Calculated properties

With r²SCAN, we obtain for NaZn11 (I41/amd) a theoretical energy gap of 0.0 eV. Calculations on Al₇InLa₈O₂₄ (R3̄) (without spin polarization) with r2SCANh yield a formation energy of -3.5 eV/atom. Calculations on Hf₂LiNa₃S₆ (C2/m) with HSE yield a formation energy of -1.6 eV/atom. With r2SCAN+rVV10, we obtain for 4Hb-tantalum disulfide an E_exfol of 24.48 meV/Å^2. Calculations on the (010) surface of Ga5As3Te3 (Cm) (slab: large) with the study of adsorption in HSE06+D4 (starting from r2SCAN's structures) yield an E_ads of CO (HSE06+D4) of -0.35 eV. Calculations on the (101̄) surface plane of HgO₇P₂Pd (C2/c) with r²SCAN yield a surface energy γ of 0.7 J/m^2. With DD-RSH-CAM with spin-orbit coupling, we obtain for Ag2Ga2Te3S (C2) a theoretical excess of the smallest direct bandgap over the fundamental bandgap at the DD-RSH-CAM level of 0.00 eV. With HSE06, as a correction to r2SCAN+rVV10, we obtain for the (411) surface of CdAs2 (I4122) (against: water) (remark: from the mean of two unlike faces) an E_vac − E_VBM (HSE06) of 5.26 eV and an electron affinity χ calculated with HSE06 of 4.33 eV. Calculations on the (131) surface of GdNiGa2 (Cmmm) with r²SCAN (remark: on (131), next to Gd and Ni) yield an adsorption energy ΔE_ads of NH₃ dissociated into neighboring fragments, calculated with r2SCAN of -1.37 eV. Calculations on the (10-13) surface of Ru2B3 (P63/mmc) with LDA yield a surface energy γ of 3.3 J/m^2. With r²SCAN, we obtain for Al₂GeZr (I4/mmm) a formation energy of -0.5 eV/atom. Calculations on Ge2Se3 (R-3m) with r2SCAN+rVV10 yield a volume per atom of 22 Å3/atom. With r²SCAN, we obtain for the (120) surface plane of ZnMoO₄ (zinc molybdate) (P2/c) a surface energy γ of 0.7 J/m^2. With HSE, we obtain for BiGaO4 (Cmmm) a magnetization M of 0.0 μB per atom. With r2SCAN+rVV10, we obtain for AgAlAs₂In₂Te₂ (P4̄m2) a formation energy of -0.4 eV/atom. Calculations on P on the S site in olivine-type GeMg₂S₄ with the study of a defect (r2SCAN, against HSE06's band edges) yield a defect formation energy for a midgap Fermi level, minimized over the allowed atomic chemical potentials of 1.85 eV and a defect formation energy E_f (most stable site, E_F at mid-gap, growth conditions favoring the defect) of 1.85 eV. With B3LYP, we obtain for Cu8GaAl7O16 (R-3m) a volume per atom of 10 Å3/atom. With r²SCAN, we obtain for the (105) surface plane of Be₄Ti (I4/mmm) a WF of 4.1 eV. Calculations on DySe₃Tl₃ (P2₁/m) with HSE (remark: 4f levels left out) yield a theoretical direct band gap of 2.00 eV and a theoretical band-gap energy (incl. SOC) of 1.31 eV. With r2SCAN+rVV10, we obtain for IrSbSe₄ (C2/m) a formation energy of -0.4 eV/atom. With r2SCAN+U, we obtain for Li2V3Si3O10 (C2/c) a shear modulus μ of 59 GPa and a Young modulus of 148 GPa. Calculations on AuBMg₂S₄ (I4̄2m) with r²SCAN (remark: no self-trapped carrier was found) yield a hole self-trapping energy of 0.00 eV. Calculations on NNd₃Se₃ (Pnma) with r2SCAN+D4 yield a formation energy of -2.1 eV/atom. With an estimate of Ce³⁺'s light (r2SCAN+U ΔSCF and a learned potential's force constants, scaled to measurement), we obtain for AlFO₄Sr₃ (I4/mcm) an estimated photon energy of 5d → 4f emission from trivalent cerium of 3.19 eV. Calculations on NaMgSb (P4/nmm) with HSE yield a theoretical direct band gap of 1.72 eV and a theoretical band-gap energy (incl. SOC) of 1.38 eV. With HSE, we obtain for BLiSi (P6₃mc) a volume per atom of 10 Å3/atom. Calculations on Al₈BiIn₃P₁₂ (P1) (carriers: holes) with HSE06 with spin-orbit coupling where it matters, averaged at 300 K, over all directions yield a HSE06 mean hole effective mass m_h* of 0.57 m_0. Calculations on chalcopyrite silver gallium telluride with a fit to the RPA's screening (on r2SCAN's bands) yield a screening parameter μ of 1.16 Å⁻¹. With PBE0, we obtain for CuHf₁₅O₃₂ (P1) (remark: the magnetic order is undecided) a magnetization M of 0.1 μB per atom. With r2SCAN0, we obtain for Mg8Sc15IrO32 (R-3m) a D_calc of 3.98 g/cc and an energy relative to competing phases of 45 meV atom⁻¹. Calculations on Cu₂RbS₄V (Ama2) with r²SCAN yield an electron density-of-states effective mass of 7.06 m_0, a valence-band DOS effective mass of 2.87 m_0, a minimum energy separation to the next conduction band for states near the CBM of 0.00 eV, an effective electron mass m_n* in the direction of lowest mass of 2.67 m_0, an effective electron mass m_n* in the direction of largest mass of 13.62 m_0 and a magnitude of the exchange splitting of the conduction band edge of 0.00 eV. With r²SCAN, we obtain for the (010) surface plane of Ga₄Mn₃ (C2/m) a surface energy γ of 1.2 J/m^2.